DFT results

## MgVB4 (space group Pmmm), no spin
r2SCAN results
formation energy: -0.46 eV per atom